Simulation summary

Mg$_2$Al$_2$S$_5$ (P$\bar{3}$m1, No. 164), temperature: 300; r2SCAN+rVV10; r2SCAN BTE lattice thermal conductivity along c at 300 K: 1.46 W m-1 K-1
ordered Sn$_{0.75}$Ge$_{0.25}$Te (R3m, No. 160), temperature: 300; Boltzmann equation in PBEsol; isotropic average of κ$_{ph}$ at T = 300 K from the Peierls-Boltzmann equation at the PBEsol level: 1.81 W m-1 K-1; smallest principal value of the PBEsol BTE lattice thermal conductivity tensor at 300 K: 1.78 W m-1 K-1; PBEsol-BTE phonon thermal conductivity anisotropy factor (maximum/minimum) at T = 300 K: 1.02; mean relative phonon linewidth at 300 K (BTE, PBEsol): 4.26 %; interband tunnelling share of κ$_{lat}$ at 300 K (Boltzmann equation, PBEsol functional): 23.74 %
LiGa$_3$SnP$_4$ (R3m, No. 160); Boltzmann equation in r2SCAN+rVV10; relative coherence contribution to the lattice thermal conductivity at 300 K (BTE, r2SCAN): 2.05 %; κ$_L$,max/κ$_L$,min (r2SCAN+vdW, 300 K): 5.3; lattice thermal conductivity along the least conductive direction at 300 K (dispersion-corrected r2SCAN): 4.13 W m-1 K-1; r2SCAN+vdW average phonon linewidth-to-frequency ratio at 300 K: 1.0 %; mean κ$_{lat}$ at T = 300 K obtained by solving the phonon Boltzmann equation with r2SCAN force constants: 15.97 W m-1 K-1
GeTe$_2$ (P$\bar{3}$m1, No. 164), wavelength: 1240, thickness: 10; r2SCAN; b* color value (+ yellow, − blue): 5; CIELAB chroma C*$_{ab}$: 9; solar absorptivity of a planar surface: 17 %; luminous transmittance in daylight (10 nm film): 32 %; bandwidth of hyperbolic dispersion: 0.00 eV; reflectance contrast between polarisations at 1240 nm: 7 points
Sc$_2$CuZn (Fm$\bar{3}$m, No. 225); r2SCAN+rVV10; density ρ: 5.18 g/cm^3; energy above the convex hull of competing phases: 12 meV atom⁻¹; cohesive energy: 3.88 eV atom⁻¹; density of states at the Fermi energy: 0.68 per eV per atom
Sc$_4$TiO$_8$ (Cm, No. 8); r2SCAN; atomic volume: 12.8 Å³/atom
ZnGaAsS (R3m, No. 160); DD-RSH-CAM with spin-orbit coupling; calculated E$_g$^dir − E$_g$ (DD-RSH-CAM): 0.00 eV
AuBe2 (I4/mmm), (110) surface; PBEsol; E$_{vac}$ − E$_F$: 5.17 eV
GaV$_4$N$_3$ (P6$_3$/mmc, No. 194), spin-orbit: if heavy; r2SCAN; Allen-Dynes logarithmic average frequency ω$_{ln}$ (r2SCAN, any SOC correction included): 31.7 meV; clean-limit London penetration depth (r2SCAN, with any spin-orbit correction): 102 nm; clean-limit coherence length (r2SCAN, with any SOC correction): 50 nm; relative spread of the superconducting gap over the Fermi surface (r2SCAN, with any SOC correction): 44 %; λ$_{ep}$⟨(ħω)²⟩ in r²SCAN, including any correction for spin–orbit coupling: 903 meV²
LiGe2Br5 (C2/m); a fit to the RPA's screening (on r2SCAN's bands); reciprocal screening length: 1.15 Å⁻¹
Os2TiAl (P4/mmm); r2SCAN; heat of formation: -0.65 eV atom⁻¹
LuCuO3 (Ama2); r2SCAN+U; shear modulus: 68 GPa; Young modulus: 178 GPa